1. hcp Ru (10-11)[1-210] symmetrical tilt grain boundary containing N, at interstitial sites, 1.52 atoms nm⁻² of solute: DFT-r2SCAN nearest-neighbour N–Ru spacing (minimum) 1.91 Å, net Bader charge of the N solute atom -1.06 e, grain boundary expansion relative to the clean boundary, measured along the boundary normal 0.08 Å